Computed values

- BaTiS3 in Pm-3m: PBEsol Poisson's ratio (Hill average) 0.284, longitudinal speed of sound in a polycrystal 5.618 km/s, transverse speed of sound in a polycrystal 3.083 km/s, elastic Debye temperature 367.9 K
- Ag2B2S2TeSe in C2: MACE-MPA-0 (machine-learned potential) (remark: doubtful: it relaxed to a cell whose proportions differ from the given one's by over 8%; without LO-TO splitting) highest zone-center phonon frequency 627 cm⁻¹